Simulation summary

Compound, Case, Method, Remark, Result
V_O at the 180° (010) domain wall in orthorhombic Pca2_1 Hf0.5Zr0.5O2, "with the tetragonal pattern reversed and the polar layers in register, which is locally Pbca, cations ordered in planes that alternate along c, charge +1, defect at (0.25, 0.75, 0.25) of the non-polar parent's cell, 3-fold O site, one defect per 53 Å² of wall", PBEsol on r2SCAN+rVV10 geometries, "not checked against measurements; uncorrected for its images' field, which can attract the wall", defect–domain-wall binding energy (positive = attractive) 0.003 eV; absolute value of the defect energy difference between the two domains 0.000 eV
tungsten substituted on the hafnium site at the 180° domain wall on (010) in ferroelectric Pca2_1 HfO2, "defect of charge +2 at (0, 0, 0) in paraelectric parent coordinates, one per 53 Å² of wall, tetragonal pattern unreversed, polar layers unshifted", r2SCAN on r2SCAN+rVV10 geometries, "not checked against measurements; uncorrected for its images' field, which can attract the wall", defect–domain-wall binding energy (positive = attractive) 0.657 eV; absolute value of the defect energy difference between the two domains 0.001 eV
lanthanum substituted for hafnium at the head-to-tail 90° domain wall on the (011) plane of HfO2 (space group Pca2_1), "twin domains related by (a,c,b), b and c interchanged, defect charge -1, site (0.5, 0.5, 0) of the nonpolar parent cell, 74 Å² of wall per defect", r2SCAN on r2SCAN+rVV10 geometries, "not checked against measurements; the two domains differ here, though by symmetry they shouldn't; the periodic cell distorts the wall's potential step; the wall slides freely from some places; uncorrected for its images' field, which can attract the wall", defect–domain-wall binding energy (positive = attractive) 0.391 eV
a vacancy of N at the 180° domain wall on (21-30) in wurtzite AlN, "an IDB* with a kink every 2½ cells, whose step moves those kinks, at +2% biaxial strain across the polar axis, charge +1, one defect per 82 Å² of wall", r2SCAN on r2SCAN+rVV10 geometries, "not checked against measurements; uncorrected for its images' field, which can attract the wall", defect–domain-wall binding energy (positive = attractive) 0.186 eV; absolute value of the defect energy difference between the two domains 0.000 eV
complex of one aluminum vacancy and one oxygen atom substituting for nitrogen at the (10-10)-oriented 180° domain wall of wurtzite AlN, "zigzag inversion domain boundary IDB*, charge state -2, defect at fractional coordinates (0.333, 0.667, 0) and (-0.333, 0.333, 0) of the non-polar parent cell, one defect per 93 Å² of wall", LDA on r2SCAN+rVV10 geometries, "not checked against measurements; uncorrected for its images' field, which can attract the wall", defect–domain-wall binding energy (positive = attractive) 0.646 eV; absolute value of the defect energy difference between the two domains 0.000 eV
Al in place of Hf at the head-to-tail 90° domain wall on (011) in polar orthorhombic (Pca21) HfO2, "a twin that exchanges b and c, by the operation (a,c,b), charge -1, defect at (0, 0, 0) of the non-polar parent's cell, one defect per 74 Å² of wall", HSE06 on r2SCAN+rVV10 geometries, "not checked against measurements; the periodic cell distorts the wall's potential step; the wall slides freely from some places; uncorrected for its images' field, which can attract the wall", defect–domain-wall binding energy (positive = attractive) 0.264 eV
In_Al substitutional defect at the 180° DW on (11-20) in wz-AlN, "armchair-oriented inversion boundary, net defect charge 0 e, 107 Å² of interface per defect", LDA on r2SCAN+rVV10 geometries, not checked against measurements, defect–domain-wall binding energy (positive = attractive) 0.011 eV; absolute value of the defect energy difference between the two domains 0.000 eV
Pb-site Ca dopant at a head-to-tail 90° domain wall on the (101) plane of tetragonal PbTiO3, "q = 0, defect at (x, y, z) = (0, 0, 0) in the nonpolar parent cell, 1 defect/89 Å² of DW", r2SCAN on r2SCAN+rVV10 geometries, not checked against measurements, defect–domain-wall binding energy (positive = attractive) 0.003 eV; absolute value of the defect energy difference between the two domains 0.001 eV
a vacancy of O at the 180° domain wall on (010) in polar orthorhombic (Pca21) HfO2, "with the tetragonal pattern kept and the polar layers in register, at -1% biaxial strain across the polar axis, charge +2, defect at (0.25, 0.25, 0.25) of the non-polar parent's cell, 4-fold O site, one defect per 53 Å² of wall", LDA on r2SCAN+rVV10 geometries, "not checked against measurements; the wall slides freely from some places; the wall is held partway through a step, so it depends on the defects' spacing; uncorrected for its images' field, which can attract the wall", defect–domain-wall binding energy (positive = attractive) 0.973 eV
yttrium substituted on the zirconium site at the 180° domain wall on (100) in ferroelectric Pca2_1 ZrO2, "defect of charge -1 at (0, 0, 0) in paraelectric parent coordinates, one per 51 Å² of wall, tetragonal pattern unreversed, polar layers unshifted", r2SCAN+rVV10, "not checked against measurements; the fixed cell favours places midway through a step; uncorrected for its images' field, which can attract the wall", defect–domain-wall binding energy (positive = attractive) 0.062 eV
Y_Al substitutional defect at the 180° DW on (10-10) in wz-AlN, "IDB* boundary (zigzag), defect carrying charge 0, sheet density of one defect per 185 Å²", HSE06 on r2SCAN+rVV10 geometries, not checked against measurements, defect–domain-wall binding energy (positive = attractive) 0.096 eV; absolute value of the defect energy difference between the two domains 0.000 eV
vacancy of O at the head-to-tail 90° domain wall on (101) in tetragonal PbTiO3, "q = +2, defect at (x, y, z) = (0.5, 0, 0.5) in the nonpolar parent cell, 1 defect/89 Å² of DW", r2SCAN+rVV10, "not checked against measurements; the periodic cell distorts the wall's potential step; uncorrected for its images' field, which can attract the wall", defect–domain-wall binding energy (positive = attractive) 0.236 eV; absolute value of the defect energy difference between the two domains 0.001 eV
La in place of Hf at the 180° domain wall on (100) in polar orthorhombic (Pca21) Hf0.5Zr0.5O2, "with the tetragonal pattern kept and the polar layers in register, cations ordered in planes that alternate along c, charge -1, defect at (0, 0, 0) of the non-polar parent's cell, one defect per 51 Å² of wall", HSE06 on r2SCAN+rVV10 geometries, "not checked against measurements; the fixed cell favours places midway through a step; uncorrected for its images' field, which can attract the wall", defect–domain-wall binding energy (positive = attractive) 0.076 eV
cerium substituted on the hafnium site at the 180° domain wall on (010) in ferroelectric Pca2_1 Hf0.5Zr0.5O2, "wall: locally Pbca with tetragonal pattern reversed and polar layers in register, cation order: alternating planes along c, charge: 0, defect position: (0, 0, 0) in nonpolar parent cell, wall area per defect: 53 Å²", PBEsol on r2SCAN+rVV10 geometries, not checked against measurements, defect–domain-wall binding energy (positive = attractive) 0.014 eV; absolute value of the defect energy difference between the two domains 0.000 eV
carbon substituted on the oxygen site at the 180° domain wall on (010) in ferroelectric Pca2_1 Hf0.5Zr0.5O2, "with the tetragonal pattern reversed and the polar layers in register, which is locally Pbca, cations ordered in planes that alternate along c, charge -2, defect at (0.25, 0.75, 0.25) of the non-polar parent's cell, 3-fold O site, one defect per 53 Å² of wall", LDA on r2SCAN+rVV10 geometries, "not checked against measurements; uncorrected for its images' field, which can attract the wall", defect–domain-wall binding energy (positive = attractive) 0.010 eV; absolute value of the defect energy difference between the two domains 0.001 eV
substitutional Ta atom occupying the Li site at the (11-20) wall between 180° domains in R3c LiTaO3, "on the Y wall with the defect in charge state +4 at (0.25, 0.25, 0.25) of the paraelectric parent's rhombohedral cell, one defect every 81 Å² of wall", r2SCAN on r2SCAN+rVV10 geometries, "not checked against measurements; the periodic cell distorts the wall's potential step; uncorrected for its images' field, which can attract the wall", defect–domain-wall binding energy (positive = attractive) 0.041 eV; absolute value of the defect energy difference between the two domains 0.000 eV
Y_Ga substitutional defect at the 180° DW on (21-30) in wz-GaN, "array of kinks spaced 2.5 cells apart on an IDB*, wall moves as the kinks move, defect of charge 0, wall area 87 Å²/defect", PBEsol on r2SCAN+rVV10 geometries, not checked against measurements, defect–domain-wall binding energy (positive = attractive) 0.155 eV; absolute value of the defect energy difference between the two domains 0.000 eV
Sc in place of Al paired with a vacancy of N at the 180° domain wall on (10-10) in wurtzite AlN, "the zigzag inversion boundary IDB*, charge +1, defect at (0.333, 0.667, 0) and (0.667, 0.333, 0) of the non-polar parent's cell, one defect per 93 Å² of wall", LDA on r2SCAN+rVV10 geometries, "not checked against measurements; uncorrected for its images' field, which can attract the wall", defect–domain-wall binding energy (positive = attractive) 0.246 eV; absolute value of the defect energy difference between the two domains 0.000 eV
proton bound to O at the head-to-tail 90° domain wall on (101) in tetragonal PbTiO3, "q = +1, defect at (x, y, z) = (0.5, 0.5, 0) in the nonpolar parent cell, 1 defect/89 Å² of DW", r2SCAN+rVV10, "not checked against measurements; the periodic cell distorts the wall's potential step; uncorrected for its images' field, which can attract the wall", defect–domain-wall binding energy (positive = attractive) 0.132 eV; absolute value of the defect energy difference between the two domains 0.029 eV
polar orthorhombic Pca2₁ Hf0.5Zr0.5O2 with Y on an Hf site paired with a vacant O site at the 180° domain wall on (100), "tetragonal pattern inverted, polar layers in registry, alternating-layer cation order along c, q = +1, defect sites (0, 0, 0) and (0.25, -0.25, 0.25) in the nonpolar reference cell, 3-coordinate O site, 1 complex per 51 Å² of DW", PBEsol on r2SCAN+rVV10 geometries, "not checked against measurements; the wall slides freely from some places; uncorrected for its images' field, which can attract the wall", defect–domain-wall binding energy (positive = attractive) 1.190 eV
nitrogen substituted on the oxygen site at the 180° domain wall on (100) in ferroelectric Pca2_1 Hf0.5Zr0.5O2, "with the tetragonal pattern reversed and the polar layers in register, cations ordered in planes that alternate along c, charge -1, defect at (0.25, 0.25, 0.25) of the non-polar parent's cell, 4-fold O site, one defect per 51 Å² of wall", PBEsol on r2SCAN+rVV10 geometries, "not checked against measurements; a lower state, in which the wall leaves or distant rows reverse, isn't counted; uncorrected for its images' field, which can attract the wall", defect–domain-wall binding energy (positive = attractive) -0.017 eV
wurtzite AlN with a proton bonded to N at its 180° (10-10) domain wall, "IDB* boundary (zigzag), defect carrying charge +1, sheet density of one defect per 185 Å²", LDA on r2SCAN+rVV10 geometries, "not checked against measurements; uncorrected for its images' field, which can attract the wall", defect–domain-wall binding energy (positive = attractive) 0.576 eV; absolute value of the defect energy difference between the two domains 0.000 eV
zirconium substituted on the hafnium site at the 180° domain wall on (010) in ferroelectric Pca2_1 HfO2, "defect of charge 0 at (0, 0, 0) in paraelectric parent coordinates, one per 53 Å² of wall, tetragonal pattern unreversed, polar layers unshifted", r2SCAN on r2SCAN+rVV10 geometries, not checked against measurements, defect–domain-wall binding energy (positive = attractive) 0.028 eV; absolute value of the defect energy difference between the two domains 0.000 eV
yttrium substituted on the hafnium site at the 180° domain wall on (010) in ferroelectric Pca2_1 HfO2, "defect of charge -1 at (0, 0, 0) in paraelectric parent coordinates, one per 53 Å² of wall, tetragonal pattern unreversed, polar layers unshifted", PBEsol on r2SCAN+rVV10 geometries, "not checked against measurements; uncorrected for its images' field, which can attract the wall", defect–domain-wall binding energy (positive = attractive) 0.025 eV; absolute value of the defect energy difference between the two domains 0.001 eV
sulfur substituted on the oxygen site at the 180° domain wall on (010) in ferroelectric Pca2_1 Hf0.5Zr0.5O2, "with the tetragonal pattern reversed and the polar layers in register, which is locally Pbca, cations ordered in planes that alternate along c, charge 0, defect at (0.25, 0.75, 0.25) of the non-polar parent's cell, 3-fold O site, one defect per 53 Å² of wall", LDA on r2SCAN+rVV10 geometries, not checked against measurements, defect–domain-wall binding energy (positive = attractive) 0.059 eV; absolute value of the defect energy difference between the two domains 0.001 eV
Ge_Al substitutional defect at the 180° DW on (10-10) in wz-AlN, "IDB* boundary (zigzag), defect carrying charge +1, sheet density of one defect per 185 Å²", LDA on r2SCAN+rVV10 geometries, "not checked against measurements; uncorrected for its images' field, which can attract the wall", defect–domain-wall binding energy (positive = attractive) 0.017 eV; absolute value of the defect energy difference between the two domains 0.000 eV
substitutional Mo atom occupying the Nb site at the (11-20) wall between 180° domains in R3c LiNbO3, "on the Y wall with the defect in charge state +1 at (0.5, 0.5, 0.5) of the paraelectric parent's rhombohedral cell, one defect every 82 Å² of wall", r2SCAN on r2SCAN+rVV10 geometries, "not checked against measurements; uncorrected for its images' field, which can attract the wall", defect–domain-wall binding energy (positive = attractive) 0.030 eV; absolute value of the defect energy difference between the two domains 0.000 eV
F in place of O at the 180° domain wall on (010) in polar orthorhombic (Pca21) HfO2, "with the tetragonal pattern reversed and the polar layers in register, which is locally Pbca, charge +1, defect at (0.25, 0.75, 0.25) of the non-polar parent's cell, 3-fold O site, one defect per 53 Å² of wall", r2SCAN on r2SCAN+rVV10 geometries, "not checked against measurements; uncorrected for its images' field, which can attract the wall", defect–domain-wall binding energy (positive = attractive) 0.001 eV; absolute value of the defect energy difference between the two domains 0.000 eV
Gd in place of Hf paired with a vacancy of O at the 180° domain wall on (010) in polar orthorhombic (Pca21) Hf0.5Zr0.5O2, "with the tetragonal pattern kept and the polar layers in register, cations ordered in planes that alternate along c, charge +1, defect at (0, 0, 0) and (0.25, -0.25, 0.25) of the non-polar parent's cell, 3-fold O site, one defect per 53 Å² of wall", HSE06 on r2SCAN+rVV10 geometries, "not checked against measurements; the wall slides freely from some places; the wall is held partway through a step, so it depends on the defects' spacing; uncorrected for its images' field, which can attract the wall", defect–domain-wall binding energy (positive = attractive) 0.516 eV
proton bound to O at the head-to-tail 90° domain wall on (011) in polar orthorhombic (Pca21) HfO2, "a twin that exchanges b and c, by the operation (a,c,b), charge +1, defect at (0.25, 0.75, 0.75) of the non-polar parent's cell, 3-fold O site, one defect per 74 Å² of wall", PBEsol on r2SCAN+rVV10 geometries, "not checked against measurements; the periodic cell distorts the wall's potential step; the wall slides freely from some places; the wall is held partway through a step, so it depends on the defects' spacing; uncorrected for its images' field, which can attract the wall", defect–domain-wall binding energy (positive = attractive) 0.299 eV
co-substituted B/Sc pair on two Ga sites at the 180° ferroelectric domain wall parallel to (10-10) in wurtzite GaN, "zigzag inversion domain boundary IDB*, charge state 0, defect at fractional coordinates (0.333, 0.667, 0) and (-0.333, 0.333, -0.5) of the non-polar parent cell, one defect per 99 Å² of wall", HSE06 on r2SCAN+rVV10 geometries, not checked against measurements, defect–domain-wall binding energy (positive = attractive) 0.200 eV; absolute value of the defect energy difference between the two domains 0.076 eV